Simulation summary

Formula & Symmetry & System & Theory & Ionization potential [eV] \\
\hline
Cs2Ge2Se5 & C2/c & (100) surface, ending in Se over Se and Cs, from the bulk band edges & HSE06 & 5.58 \\